DFT results

Task: estimate the transition-state theory on HSE06-D3(BJ)//r²SCAN+rVV10 with a CCSD(T) cluster correction result for the reaction GeCl2(g) + Cl* → GeCl3* (insertion in a surface bond) at a surface Si atom on chlorine-covered (111) surface of silicon (simulation cell of area 1.15 nm²) (remark: not checked against measurements).
Answer: base-10 log of the elementary-step rate constant, in s⁻¹, from the adsorbed initial state at 800 °C 3.2 and base-10 log of the elementary-step rate constant, in s⁻¹, from the adsorbed initial state at 1000 °C 4.5